First-principles data

## otherwise H-covered Si(001)-2×1, band of the umbrella of GeH3 bonded to Ge (one mode per cell) at the reacting site after the step GeH4(g) → GeH3* + H* (at the two atoms of one dimer (bare Si and bare Ge)), 2.4 nm² cell
r2SCAN+rVV10 results
remark: not checked against measurements; this method's intensities are noisy on Si and Ge, and weak ones by twofold or more; the product may have lower forms
IR band intensity per simulation cell (electric field along the surface normal): 100 km/mol

## α-cristobalite SiO2(101) surface with 4.9 single silanol groups per nm², band of the antisymmetric deformation of CH3 bonded to N (8 modes per cell) at the reacting site before the step O-Hf(C5H5)(NMe2)2* → O-HfH(C5H5)(NMe2)* + MeN=CH2 (earlier: HfCp(NMe2)3 binds at O-H and loses NMe2 as HNMe2), slab model with a cell area of 1.6 nm²
rev-vdW-DF2 results
remark: not checked against measurements
IR band intensity per simulation cell (electric field along the surface normal): 16 km/mol

## hydroxylated monoclinic HfO2(-111), with 2.3 terminal OH and 2.3 bridging OH per nm², band of the O-H stretch of hydrogen-bonded OH bonded to two Hf (the higher in wavenumber of 2 such; one mode per cell) at the reacting site before the step (O)2HfCl2* + H2O → (O)2HfCl(OH)* + HCl (earlier: HfCl4 binds at O-H and loses Cl as HCl, then the grafted group loses Cl as HCl to another O-H), 1.3 nm² cell
rev-vdW-DF2 results
remark: not checked against measurements
IR band intensity per simulation cell (electric field along the surface normal): 16 km/mol

## (0001)-oriented β-Si3N4 with 6.0 NH2 and 6.0 NH surface species per nm², band of the N-H stretch of hydrogen-bonded NH bonded to two Si (the higher in wavenumber of 2 such; one mode per cell) at the reacting site after the step N-H* + SiMe3Cl → N-SiMe2Cl* + CH4, slab model with a cell area of 1.5 nm²
r2SCAN+rVV10 results
remark: not checked against measurements; the product may have lower forms
IR band intensity per simulation cell (electric field along the surface normal): 18 km/mol